Calculated properties

20-micron 2H-C at a doping level of 4e15/cm³ was studied in PBE bands corrected to HSE06 with PBE electron-phonon scattering, in an energy-diffusion equation, where its field giving 10⁴ impact ionizations per electron per centimeter equals 6.77 MV/cm.